We ran DFT-r2SCAN on monoclinic Ag2P7 (silver phosphide) [C2/m, no. 12] and found that its hole effective mass at 17° from the normal to the ab plane is 0.53 m0, its b-axis hole effective mass is 1.5 m0 and its hole effective mass at 17° from the a axis is 2.6 m0. When Al2BiAs [I-42d] is calculated with r2SCAN+rVV10, the average Bader charge of Al is 1.85 e, the average Bader charge of Bi is -1.65 e and the average Bader charge of As is -2.06 e. We ran r2SCAN+rVV10 shifted to the HSE06 gap on rhombohedral Na3Ag3MgBr8 (sodium silver magnesium bromide) [R-3m, no. 166] and found that its n(E ⊥ c) at 589 nm is 1.92 and its refractive index n in the crystallographic c direction at λ = 589 nm is 1.90. We ran DFT-r2SCAN on tetragonal Ca2Rh5InB2 (calcium rhodium indium boride) [P4/mbm, no. 127] and found that its interband imaginary permittivity ε″ at 0.5 eV is 76, its interband imaginary permittivity ε″ at 0.75 eV is 29, its interband imaginary permittivity ε″ at 1 eV is 27, its interband imaginary permittivity ε″ at 1.25 eV is 19, its interband imaginary permittivity ε″ at 1.5 eV is 15 and its interband imaginary permittivity ε″ at 2 eV is 16. When the 119Sn Mössbauer spectrum of Ca2Ni3CuSn4 [P-4m2] is calculated with DFT-r2SCAN, the average isomer shift relative to CaSnO3 or SnO2 is 1.76 mm/s. When C6H14O [C2/m] is calculated with r2SCAN+rVV10, the electron DOS mass m_de is 1.1 m0, the effective density of states in the conduction band at room temperature is 2.8e+19 cm^-3, the energy separation to the next conduction band is 0.69 eV, the effective mass of holes is 5.6 m0, the hole DOS mass m_dh is 7.6 m0 and the valence band effective density of states N_v at room temperature is 5.3e+20 cm^-3. When Ag2In2SiSe6 [Cc] is calculated with r2SCAN+rVV10, the b-axis hole effective mass is 0.74 m0, the m* of holes at 3° from the c-axis is 0.81 m0 and the hole effective mass at 3 degrees from the direction perpendicular to the bc plane is 3.1 m0. We ran DFT-r2SCAN on tetragonal Ca-Cu-Sn compound Ca2CuSn [P4/mmm, no. 123] and found that its real part of the dielectric constant at a wavelength of 633 nm is -4.7 and its dielectric loss factor ε″ at 633 nm wavelength is 13. When Ta2Pd8Ga [Immm] is calculated with DFT-r2SCAN, the unscreened plasma frequency is 3.14 eV, the Fermi velocity v_F (rms) is 4.24 ×10⁵ m/s, the ρλ is 23.2 ×10⁻¹⁶ Ω m², the lowest plasma frequency ω_p is 1.85 eV, the ħω_p (max) is 3.62 eV and the ρ_0λ along the best axis is 17.1 ×10⁻¹⁶ Ω m². When trigonal CsMnPuCl6 (cesium manganese plutonium chloride) [P312, no. 149] is calculated with r2SCAN+U, the principal EFG component V_zz at the Cs site is -4.62 ×10²¹ V/m², the EFG asymmetry parameter η at the Cs site is 0.09, the Cs NQCC (absolute value) is 0.383 MHz, the highest-frequency Cs NQR line is 0.082 MHz, the principal EFG component V_zz at the Mn site is -0.30 ×10²¹ V/m² and the EFG asymmetry parameter η at the Mn site is 0.73. We ran DFT-r2SCAN on Mg14CrCu [Amm2] and found that its Cr 3d orbital occupancy per atom is 5.2, its occupied Cr 3d band centre relative to E_F is -1.94 eV, its Cu 3d orbital occupancy per atom is 9.8 and its occupied Cu 3d band centre relative to E_F is -2.86 eV. We ran DFT-r2SCAN on Pd5Pt2Cu4 [C2/m] and found that its PDOS(E_F) of palladium 4d orbitals per eV per atom of Pd is 1.06, its PDOS(E_F) of platinum 5d orbitals per eV per atom of Pt is 1.30 and its PDOS(E_F) of copper 3d orbitals per eV per atom of Cu is 0.35.